Computed values

PBE+D3(BJ) run on zirconium(IV) iodide (C2/c), biaxial ε∥ = -1.5%, (001) plane finished: longest Zr–X distance (X = first-shell neighbor) = 3.019 Å, lattice strain Δd/d0 of the (001) planes = 0.639 %